Computed values

formula  space group  case  method  remark  result
gaseous SnEtCl  -  name: chloro(ethyl)tin  PBE0-D3(BJ)//ωB97X-D3(BJ)  not checked against measurements  vertical ionization energy 8.34 eV; adiabatic ionization energy 7.98 eV; vertical electron affinity 1.09 eV; adiabatic electron affinity 1.27 eV; anion vertical detachment energy 1.34 eV
aqueous conversion of [Fe(C3H7NO2)(OH)(H2O)4]²⁺ (octahedral, sextet, ligand bound by 1 carboxyl O, protonated at amine N) to [Fe(C3H7NO2)(OH)(H2O)3]²⁺ (octahedral, sextet, ligand bound by 2 carboxyl O, protonated at amine N)  -  balanced by liquid water; ligand, in any protonation state: β-alaninate  PBE0-D3(BJ)/SMD//B3LYP-D4 with no outer waters  not checked against measurements  standard Gibbs energy change at 25 °C 1.4 kJ/mol
N on O's site in amorphous In-Ga-Zn oxide (In:Ga:Zn = 1:1:4)  -  at an O site originally bonded to Ga at 1.82 Å, Zn at 1.89 Å, Zn at 1.92 Å  DFT-HSE06  a learned potential made the glass; not checked against measurements, and a related check on crystals missed; one site in one model  reaction energy of filling the O vacancy (negative if favourable) (from ½N2, charge 0 when empty and -1 when filled, Fermi level at the conduction band minimum) 0.75 eV; reaction energy of filling the O vacancy (negative if favourable) (from ½N2, charge +2 when empty and -1 when filled, Fermi level at the conduction band minimum) 0.09 eV
NiCuSb2  P-3m1  -  r²SCAN+SOC + Boltzmann transport  the same calculation in r2SCAN missed its lab check  phonon-limited resistivity at 673 K (along a) 19.0 μΩ cm; phonon-limited resistivity at 673 K (along c) 32.9 μΩ cm; phonon-limited resistivity at 673 K (averaged over directions) 22.1 μΩ cm
hydroxylated monoclinic HfO2(-111) surface (2.3 terminal OH/nm², 2.3 bridging OH/nm²)  -  Ru atom (bonded to 4 O, and to 2 O of the surface) of intact adsorbed RuO4, adsorbed at an areal density of 0.76/nm²  PBEsol ΔSCF on r²SCAN+rVV10 geometries  its lab check passed, but had no case like this; its calibration, in a metal, may not carry over; less sure, as electrons probably drifted into a level that the hole pulls down; functionals disagree widely; less sure for a transition metal in a compound  core-level Ru 3d5/2 binding energy (from the vacuum level of the adsorbate-free surface, calibrated to one measured line) 291.50 eV
amorphous TiSi2O6  -  reaction Ti-O + H2O → Ti-OH + H-O of one molecule with one Ti-O bond, at one 1.79 Å bond picked as typical, with the attacked Ti bonded to 4 O, and the leaving O to 1 Si and 1 Ti at an angle of 165° to the bond  PBE0-D3(BJ) on r²SCAN+rVV10 geometries  not checked against measurements; a learned potential made the glass; other bonds change too; the search is unsure in glasses with a metal; counted from a lower form of the glass  energy of the molecule beside the bond before it reacts (relative to the free gas and the empty glass) -0.78 eV
gas-phase reaction Si(CH3)3(NHSi(CH3)3) + Si(O)(OSiH3)3 → Si(CH2)(CH3)2(NHSi(CH3)3) + Si(OH)(OSiH3)3  -  second reactant: a molecular model of a non-bridging oxygen, which is an Si-O radical; surface modeled: silica  PBE0-D3(BJ)//ωB97X-D3(BJ)  not checked against measurements  reaction enthalpy at 298 K -84.0 kJ/mol
gaseous IrO2F2  -  name: difluorodioxoiridium  ωB97M-V//ωB97X-D3(BJ)  not checked against measurements  adiabatic ionization energy 10.90 eV